Calculated properties

We ran HSE06 on tetragonal (P42/nmc) HfO2 doped with Mg on 3.12% of the cation sites, with compensating vacancies on 1.56% and uncompensated vacancies on 3.12% of the O sites (fully relaxed Hf31MgO61 supercell, one special quasi-random structure) (remark: the same calculation in r2SCAN+rVV10 missed its lab check; the tetragonal cell is distorted, and is tetragonal only on average; the cell is held, and may deform if free; linear only in small fields; functionals disagree widely) and found that its tr(ε^S)/3 (static, relative) is 27.1, its lowest eigenvalue of the clamped static dielectric tensor is 18.2, its intermediate principal value of the clamped static dielectric tensor is 29.9 and its largest principal low-frequency dielectric constant, clamped (fixed strain) is 33.2.

We ran ωB97M-V//ωB97X-D3(BJ) on the gas-phase dissociation Ti(NHtBu)(OMe)3 → Ti(NHtBu)(OMe)2 + OCH3 (remark: not checked against measurements) and found that its BDE at 0 K is 3.91 eV.

When the gas-phase protolysis W(CH3)6 + HCOOH → W(HCOO)(CH3)5 + CH4 is calculated with ωB97M-V//ωB97X-D3(BJ) (remark: this method missed its lab check on transition metals' reaction enthalpies), the enthalpy change from reactants to products at 298 K is -154.6 kJ mol⁻¹, the molar Gibbs energy change on reaction at 100 °C and a pressure of 1 bar is -136.7 kJ mol⁻¹, the molar Gibbs energy change on reaction at 200 °C and a pressure of 1 bar is -132.1 kJ mol⁻¹, the molar Gibbs energy change on reaction at 300 °C and a pressure of 1 bar is -127.5 kJ mol⁻¹ and the molar Gibbs energy change on reaction at 400 °C and a pressure of 1 bar is -122.9 kJ mol⁻¹.

We ran r2SCAN on Ni diffusion via vacancies in hexagonal HfB2 (hafnium diboride) (P6/mmm, no. 191) (on the Hf sublattice, in a pair with one Hf vacancy) and found that its Bader charge of Ni in the lowest-energy configuration is 0.27 e, its magnetic moment of Ni in the lowest-energy state is 0 μB, its relaxation volume Ω_rel of the lowest-energy state is -4.6 Å3 and its nearest nickel-boron separation in the lowest-energy state is 2.12 angstrom.

We ran RPBE ΔSCF on r2SCAN+rVV10 geometries on an N atom (bonded to 2 C and Si) of intact adsorbed SiH(NMe2)3 on clean, distorted cubic TaN(100) surface (coverage 0.65 × 10¹⁴ cm⁻²) (remark: not checked against measurements; the thin slab distorts; the surface is metastable, as it has a lower form; the slab is probably too thin, so it may be 0.4 eV off; the hole is probably overscreened in this small cell) and found that its N 1s CLS (ref.: N bonded to 2 C and Si in SiH(NMe2)3 gas, WF of adsorbate-free surface added) is -1.13 eV.

We ran PBEsol on interstitial Si (Si_i) diffusion in GaAs (gallium(III) arsenide) (path: the lowest for long-range travel, charge 0) and found that its diffusion barrier is 0.46 eV.

We ran PBEsol on hcp-Ti symmetric tilt GB, GB plane (10-16), tilt axis [1-210] (remark: not checked against measurements) and found that its work of separation into two free surfaces is 3.72 J m⁻².

When the gas-phase dissociation Pt(CO)3(CNMe) → Pt(CO)2(CNMe) + CO (CNMe: methyl isocyanide) is calculated with ωB97M-V//ωB97X-D3(BJ) (remark: not checked against measurements), the BDE at 0 K is 0.56 eV.